Simulation summary

| crystal | symmetry | case | theory | remark | result |
|---|---|---|---|---|---|
| Cs3Au2I | P4/mmm | S substituting for I, 1 in 4 | r2SCAN meta-GGA | doubtful: the moment doesn't fit the electron count, so bands are partly filled on this k-mesh | net spin moment of the cell 0.870 μB; largest spin moment on one atom 0.422 μB |
| Ca3PdGa3Ge2 | P-62m | (10-10) surface, 6.0 Å film | HSE06 hybrid DFT | - | density of states within about 0.2 eV of the Fermi level 0.592 states/eV per atom |
| Li$_2$SrPH | Cmcm | - | DFT (PBEsol) | - | transverse speed of sound in a polycrystal 3.484 km/s; elastic Debye temperature 456.1 K |
| (100)-oriented Rh$_3$In surface | Pmmn | film thickness 4.5 Å | HSE12 | - | work function 4.6 eV |
| AuAl | P$\bar{6}$m2 | Sn atom occupying an Al lattice site, on 1 of 12 sublattice sites | r2SCAN meta-GGA | doubtful | substitution energy 0.9 eV |
| omega-phase titanium | - | Si substitutional (11-fold site), on 1 of 36 sublattice sites | vdW-DF3-opt2 | - | density of states within about 0.4 eV of the Fermi level 1.213 states/eV per atom |
| BaCuGa$_2$ | Cmcm | - | HSE06 hybrid DFT | - | formation energy -0.4 eV per atom |
| (11$\bar{2}$0)-oriented Ti$_4$AuGaC$_2$ surface | P$\bar{6}$m2 | film thickness 7.6 Å | HSE06 hybrid DFT | - | work function 3.4 eV |
| ZrCoGe | P4/nmm | - | SevenNet-0 (machine-learned potential) | - | volume 16 Å³ per atom |
| (11$\bar{2}$0)-oriented Ba$_2$Zn$_2$O$_2$SeTe surface | P3m1 | film thickness 6.3 Å | DFT (PBEsol) | - | electron affinity 2.2 eV |
| TaNbRu4Co2 | Pmm2 | - | r²SCAN+rVV10 | - | density of states within about 0.4 eV of the Fermi level 1.026 states/eV per atom |
| MgNi4Al8 | C2/m | neutral Ni-on-Al antisite (10-fold site), 26-atom cell | HSE06 hybrid DFT | - | density of states within about 0.4 eV of the Fermi level 0.279 states/eV per atom |